Crystal	Symmetry	Functional	Energy of bipolar splitting [eV]
Ba2O4V	P2_1/c, No. 14	r²SCAN+U	0.00
BaAg2MnV2O8	P-3	r²SCAN+U	0.00
Ba2O8Si2V	P4bm, No. 100	r²SCAN+U	0.00